Calculated properties

When hexagonal Fe3AuB2 (P6/mmm, No. 191) is calculated with DFT-r2SCAN, the magnetization M is 0.00 μ_B/atom.